First-principles data

| crystal | system | functional | remark | result |
|---|---|---|---|---|
| H2* dissociation to 2 H* on acac/Ir(111) at 3.1 acac/nm² | 1.61 nm² cell, acac: acetylacetonate | harmonic transition-state theory on RPBE//rev-vdW-DF2 | an adsorbed state may be short-lived; only a state on top of the layer, and a chemisorbed one may have been missed; it may split as it lands; the layer has a lower arrangement that the search missed; the search may have missed a lower arrangement of the layer; no saddle, as the path falls straight to the products | log10 of the forward rate constant in s⁻¹ (200 °C) 8.5; log10 of the forward rate constant in s⁻¹ (300 °C) 8.8; log10 of the forward rate constant in s⁻¹ (400 °C) 9.0 |
| fluorinated Y2O3(111) surface of the bixbyite phase at a F coverage of 3.1 nm⁻² | reaction Y* + 3 F* + 2 Al(CH3)3(g) → Y vacancy + YF(CH3)2(g) + 2 AlF(CH3)2(g) at a top Y atom (originally bonded to 3 O and 3 F), in-plane supercell area: 1.94 nm2 | rev-vdW-DF2//r²SCAN+rVV10 | r2SCAN+rVV10 missed its lab check on which materials etch | overall reaction energy per atom removed 9.03 eV |
| bare Pnma-NiSi(010) (shortest cell edge along b) | surface Ni atom (bonded to 4 Si, and to Cl of the adsorbate; 0.2 Å above the adsorbate-free surface's top heavy atom) beside reacted SiH2Cl2 (split into ClH2Si (on Ni and Si) and Cl (on Si)), areal coverage of 0.89 per square nanometer | r²SCAN ΔSCF on r²SCAN+rVV10 geometries | its lab check passed, but had no case like this; the thin slab distorts; the surface is metastable, as it has a lower form; other products may be lower | core-level Ni 2p3/2 binding-energy shift (relative to the substrate's own line) -0.93 eV; initial-state part of the Ni 2p3/2 shift (relative to the substrate's own line) -0.93 eV; final-state (screening) part of the Ni 2p3/2 shift (relative to the substrate's own line) 0.00 eV |
| SiH3/Cu(111), clean surface | molecular adsorption, coverage 1.14 nm⁻² | r²SCAN+rVV10 | - | net Bader charge on the adsorbate -0.03 e; work function change on adsorption -0.16 eV; magnitude of the adsorbate's Hirshfeld spin moment 0.00 μB |